amorphous InGaZnO4 of low density (5.24 g/cm³), O atom (of those within 4 Å) whose 1s level changes most at an O vacancy (charge +2) by r2SCAN with half a core hole (remark: such values missed their lab check; a learned potential made the glass; most sites include a lasting rearrangement of the glass) -> onset of the O K-edge absorption (where the cross-section reaches 0.25 Mb, with 1 eV broadening, calibrated to ZnO's measured peak, mean over 16 sites) 531.66 eV, onset of the O K-edge absorption (where the cross-section reaches 0.25 Mb, with 1 eV broadening, calibrated to ZnO's measured peak, lowest of 16 sites) 530.61 eV, onset of the O K-edge absorption (where the cross-section reaches 0.25 Mb, with 1 eV broadening, calibrated to ZnO's measured peak, highest of 16 sites) 532.56 eV, scatter (1σ) of the onset of the O K-edge absorption (over 16 sites) 0.61 eV, centroid of the O K-edge absorption (over 528 to 548 eV, with 1 eV broadening, calibrated to ZnO's measured peak, mean over 16 sites) 538.70 eV, centroid of the O K-edge absorption (over 528 to 548 eV, with 1 eV broadening, calibrated to ZnO's measured peak, lowest of 16 sites) 538.27 eV